| compound | method | result |
|---|---|---|
| Au contact to GaP (001) | r2SCAN | interfacial energy γ 0.66 J m⁻² |
| ScSi on Si(111), with segregated Te | r2SCAN | interfacial energy γ 0.96 J m⁻² |
| film of tetragonal CuAl2 (211) on cubic CdTe (110) | r2SCAN+rVV10 | shortest nearest-neighbour distance across the interface 2.54 Å; dipole-induced potential shift at the interface 0.04 eV |
| Ga(010) on CoSi2(111) (fluorite structure) | r2SCAN+rVV10 | ideal work of separation (W_sep) 2.55 J m⁻²; work of adhesion (capped at twice the metal surface energy) 2.55 J m⁻²; vertical distance across the interface 1.89 Å |